{"compound": "reaction Cu(P(CH3)3)(acac)(g) + [AlCl3]2(g) + 2 H2(g) → CuAl(s) + Al(acac)Cl2(g) + P(CH3)3(g) + 4 HCl(g)", "system": "acac: acetylacetonate", "method": "RPBE//rev-vdW-DF2", "remark": "this method missed its lab check, putting depositions too far uphill", "electronic contribution to the reaction energy [eV]": 2.12, "ΔG at 200 °C with each gas at 1 bar [eV]": 0.76, "ΔG at 300 °C with each gas at 1 bar [eV]": 0.49, "ΔG at 400 °C with each gas at 1 bar [eV]": 0.22}
{"compound": "Cu deposited on Cu(111) by thermal ALD, [Cu(iPr-amd)]2 dose followed by HCHO dose", "system": "doses: 10 Pa for 2 s then 100 Pa for 10 s, with 5 s purges, iPr-amd: N,N'-diisopropylacetamidinate", "method": "a mean-field microkinetic model on rev-vdW-DF2 (worse than guessing on published processes)", "remark": "this model missed its lab check; the precursor already loosens a ligand as it lands; the model has no sink for the precursor's carbon, so any that stays limits growth; unlimited, CVD-like growth from an endless supply of gas", "net Cu atom uptake per ALD cycle at 100 °C [atoms/nm²]": 9.7, "net Cu atom uptake per ALD cycle at 200 °C [atoms/nm²]": 250, "net Cu atom uptake per ALD cycle at 300 °C [atoms/nm²]": 4300}
{"compound": "SiHMe3 adsorbed on hydroxylated bixbyite In2O3(111), with 3.4 bridging OH per nm²", "system": "coverage 0.56 per nm², reacted: split into SiC3H9 (on O) and H (on O), 1 Si-H bond opened", "method": "r2SCAN+rVV10", "remark": "not checked against measurements; electrons probably enter the slab's conduction band, so it's sensitive to the cell and method; other products may be lower", "energy of reactive adsorption from the gas phase, negative for exothermic adsorption [eV]": -1.16}
{"compound": "AlF3", "system": "knocked-on aluminum atom, α-AlF3, 6 F neighbours, 176-atom supercell at 0 K, PKA direction [-0.73 1 -0.27 0.68], 43° from the closest bond direction, impact parameter 0.8 Å with the F atom 3.6 Å ahead, single trajectory at E_PKA = 29.7 eV", "method": "r2SCAN molecular dynamics", "distance of the primary knock-on atom (PKA) from its initial position at 3.86 fs [Å]": 0.55, "distance of the primary knock-on atom (PKA) from its initial position at 5.43 fs [Å]": 0.76, "distance of the primary knock-on atom (PKA) from its initial position at 7.07 fs [Å]": 0.95, "distance of the primary knock-on atom (PKA) from its initial position at 10.74 fs [Å]": 1.34, "distance of the primary knock-on atom (PKA) from its initial position at 16.18 fs [Å]": 1.85, "distance of the primary knock-on atom (PKA) from its initial position at 23.73 fs [Å]": 2.43}